1. AlIrOsZr (F4̄3m, No. 216): r2SCAN meta-GGA energy of formation -0.86 eV/atom
2. AcCsOSe (R3m, No. 160): DFT (PBEsol) energy of formation -2.09 eV/atom
3. Ge2Si (Fm-3m): r2SCAN+rVV10 energy of formation 0.54 eV/atom
4. TaSi₂C₃ (Imm2, No. 44): r2SCAN meta-GGA energy of formation -0.01 eV/atom
5. Hg₂BeO₃ (Imm2, No. 44): DFT (PBEsol) energy of formation -0.97 eV/atom
6. NbRuRhPt (Pmmm): DFT (PBEsol) energy of formation -0.52 eV/atom
7. SnTi₂CaSrO₈ (Cm, No. 8): DFT-LDA (remark: doubtful: it includes the strain energy of another functional's geometry) energy of formation -3.15 eV/atom
8. Ru2AgCu3 (Amm2): r2SCAN+rVV10 energy of formation 0.47 eV/atom
9. MgCdSi2S6 (R3): MACE-MPA-0 (machine-learned potential) energy of formation -0.60 eV/atom
10. Ir₃Co₃Sc₂B₄ (Cmmm, No. 65): DFT (PBEsol) energy of formation -0.61 eV/atom
11. Cu₂CdSrAs₂ (P3̄m1, No. 164): r2SCAN meta-GGA energy of formation -0.50 eV/atom
12. Zn₃Ni₃Ge (R3̄m, No. 166): r2SCAN meta-GGA energy of formation -0.19 eV/atom
13. AgCuZnSnSe4 (I-4): DFT-LDA (remark: doubtful: it includes the strain energy of another functional's geometry) energy of formation -0.31 eV/atom
14. ZnHgCd₂Te₄ (P4̄m2, No. 115): DFT (PBEsol) energy of formation -0.31 eV/atom
15. CuLaO₂ (P6₃/mmc, No. 194): SCAN (remark: doubtful: it includes the strain energy of another functional's geometry) energy of formation -2.59 eV/atom
16. Sc₃YO₈ (Cm, No. 8): MACE-MPA-0 (machine-learned potential) energy of formation -3.02 eV/atom
17. NbZrSc₂Ge₂ (P4̄m2, No. 115): LAK energy of formation -0.65 eV/atom
18. RuCu₂Br₆ (R3̄, No. 148): rVV10 energy of formation -0.56 eV/atom
19. GaAlIn₂NSb₃ (Pmm2, No. 25): DFT (PBEsol) energy of formation 0.09 eV/atom
20. Sr2RhAg (P4/mmm): PET-OMAD-S (machine-learned potential) energy of formation -0.13 eV/atom
21. Ge2Si5C (Pmm2): PET-OMat-S (machine-learned potential) energy of formation 0.18 eV/atom
22. K2NaRbAg2Bi2 (Pm): r2SCAN+D3(BJ)-ATM energy of formation -0.38 eV/atom
23. In₂HgTe₃Se (Cm, No. 8): HSE06 hybrid DFT energy of formation -0.45 eV/atom
24. ordered Cs₀.₇₅K₀.₂₅H (Cmmm, No. 65): AM05 energy of formation -0.13 eV/atom
25. Na₂TeCl₂Br₄ (I4/m, No. 87): r2SCAN meta-GGA (remark: doubtful: it relaxed to a cell whose proportions differ from the given one's by over 8%) energy of formation -1.15 eV/atom
26. Zn₂Ti₃Si (P4/mmm, No. 123): PET-OMat-S (machine-learned potential) energy of formation -0.33 eV/atom
27. BeZn2STe2 (P63mc): WC (remark: doubtful: it includes the strain energy of another functional's geometry) energy of formation -0.50 eV/atom
28. Bi₇AsS₁₂ (Pm, No. 6): r2SCAN+D3(BJ) energy of formation -0.47 eV/atom
29. HfCdAg₂S₂Te₂ (Fmm2, No. 42): vdW-DF3-opt2 energy of formation -0.50 eV/atom
30. AlInB₂P₄ (Pm, No. 6): GAM energy of formation 0.27 eV/atom
31. B₂Al₂NAs₂P (P1, No. 1): MS1 energy of formation -0.35 eV/atom
32. Zn₅S₃SeTe (Imm2, No. 44): DFT-LDA energy of formation -0.71 eV/atom